Calculated properties

TeI, sheet, -1.5% biaxial strain in its plane; WC; E_vac − E_CBM: 4.6 eV
Bi2Te3, sheet; GGA-PBE; E_vac − E_CBM: 4.5 eV
GeSSe, sheet, +2% biaxial strain in its plane; GGA-PBEsol (remark: doubtful); E_vac − E_CBM: 6.0 eV
Sc2BiSbSe4Te2, 2D sheet, isotropic in-plane strain of -1%; r²SCAN (remark: doubtful); E_vac − E_CBM: 3.1 eV
SnO, 2D sheet; LDA; E_vac − E_CBM: 2.8 eV
Al2SeS, 2D sheet; r²SCAN; E_vac − E_CBM: 3.8 eV
Ge2SSe, sheet, +2.4% biaxial strain in its plane; revPBE (remark: doubtful: it relaxed to a cell whose proportions differ from the given one's by over 8%); E_vac − E_CBM: 3.2 eV
Al2NCl, sheet, +1.5% biaxial strain in its plane; GGA-PBEsol; E_vac − E_CBM: 2.9 eV
CdH2O2, 2D sheet; GGA-PBEsol; E_vac − E_CBM: 2.1 eV
ScCl3, 2D sheet; WC; E_vac − E_CBM: 4.2 eV
As2Se3, 2D sheet, uniaxial strain εxx = -1.6%, x ∥ shortest lattice vector; HSE06@PBE; E_vac − E_CBM: 3.5 eV
Sb4Se3Te3, 2D sheet, isotropic in-plane strain of +1.5%; HSE06@PBE; E_vac − E_CBM: 4.9 eV
Ga2TeSe, sheet, -1% uniaxial strain in its plane, at right angles to a shortest lattice vector; LDA (remark: doubtful); E_vac − E_CBM: 4.5 eV
InGaS2, 2D sheet, with the lattice vectors of InGaSe2; GGA-PBE; E_vac − E_CBM: 5.1 eV
In3GaSe3S, 2D sheet, isotropic in-plane strain of +1.5%; GGA-PBE; E_vac − E_CBM: 4.5 eV
WTe2, sheet, +1% biaxial strain in its plane; r²SCAN; E_vac − E_CBM: 3.9 eV
Bi2S3, 2D sheet; GGA-PBE; E_vac − E_CBM: 5.4 eV
PbBi2Te4, 2D sheet; HSE06@PBE; E_vac − E_CBM: 4.1 eV
Pt3Se4S2, 2D sheet; SCAN; E_vac − E_CBM: 4.4 eV
Hf3S5Te, 2D sheet; GGA-PBEsol (remark: doubtful); E_vac − E_CBM: 5.0 eV
GeSe, 2D sheet; PW91; E_vac − E_CBM: 3.5 eV
BiSb3Se6, 2D sheet; LDA; E_vac − E_CBM: 5.4 eV
GaS, 2D sheet; RPBE; E_vac − E_CBM: 4.1 eV
Sb3GaSe4Te2, sheet; RPBE+D3 (remark: doubtful); E_vac − E_CBM: 4.4 eV
BiSb3Se3Te3, 2D sheet, isotropic in-plane strain of +1.2%; GGA-PBE (remark: doubtful); E_vac − E_CBM: 4.5 eV
MnPS3, 2D sheet; HSE06 (remark: not the ground state); E_vac − E_CBM: 4.4 eV
HfSeTe, 2D sheet, isotropic in-plane strain of +3%; GGA-PBE; E_vac − E_CBM: 4.6 eV
Mo2SeTe3, sheet, -1% uniaxial strain along a shortest lattice vector; r²SCAN (remark: doubtful); E_vac − E_CBM: 4.0 eV
GaP, 2D sheet; RPBE; E_vac − E_CBM: 3.9 eV
In4TeSeS2, 2D sheet, +1% in-plane uniaxial strain perpendicular to the shortest lattice vector; GGA-PBE (remark: doubtful); E_vac − E_CBM: 4.6 eV
Bi2Br3I3, 2D sheet, +2.4% in-plane uniaxial strain perpendicular to the shortest lattice vector; r²SCAN (remark: doubtful); E_vac − E_CBM: 4.1 eV
SnSiS2Se2, sheet, +1.2% biaxial strain in its plane; SCAN (remark: doubtful); E_vac − E_CBM: 5.6 eV